Simulation summary

According to PBEsol+D3(BJ), Te_Br (site 2 of 2) in potassium strontium tin bromide K2SrSnBr6 (space group R3, no. 146) (with 8.33% tellurium) has a net spin magnetisation per cell of 1 Bohr magnetons and a maximum local spin moment of 0.396 Bohr magnetons.
At the r2SCAN level, Eu_Gd (site 2 of 3) in monoclinic Gd2O3 (space group C2/m, no. 12) (sublattice concentration 1/12) shows a net spin magnetisation per cell of 83 Bohr magnetons and a maximum local spin moment of 6.917 Bohr magnetons.
According to r²SCAN+D3(BJ), Li_Si in 2H-SiC (space group P6_3mc, no. 186) (sublattice concentration 1/36) has a net spin magnetisation per cell of 3 Bohr magnetons and a maximum local spin moment of 0.368 Bohr magnetons.
According to PBEsol, Ag_Cd in magnesium cadmium zinc sulfide Mg4CdZnS6 (space group P2/m, no. 10) (sublattice concentration 1/4) (remark: doubtful: the moment doesn't fit the electron count, so bands are partly filled on this k-mesh) has a net spin magnetisation per cell of 0.887 Bohr magnetons and a maximum local spin moment of 0.197 Bohr magnetons.
At the r2SCAN level, O_i^0 in double perovskite Sr2GdRuO6 (simulation box of 40 atoms) (remark: not the ground state) shows a net spin magnetisation per cell of 40 Bohr magnetons and a maximum local spin moment of 6.903 Bohr magnetons.
According to vdW-DF-C09, Se_Bi (12-fold site) in barium bismuth oxide Ba5Bi2O2 (space group P4/mmm, no. 123) (sublattice concentration 1/8) (remark: doubtful) has a net spin magnetisation per cell of 0.003 Bohr magnetons and a maximum local spin moment of 0.000 Bohr magnetons.
At the r2SCAN level, Sn_Sb (site 4 of 4) in In7As3Sb4 (space group R3m, no. 160) (with 8.33% tin) (remark: doubtful) shows a net spin magnetisation per cell of 0.332 Bohr magnetons and a maximum local spin moment of 0.041 Bohr magnetons.
At the PBEsol level, a neutral P vacancy (site 4 of 4) in GaAl5P4As2 (space group P3m1) (36-atom cell) (remark: doubtful: the moment doesn't fit the electron count, so bands are partly filled on this k-mesh) shows a net spin magnetisation per cell of 0.875 Bohr magnetons and a maximum local spin moment of 0.078 Bohr magnetons.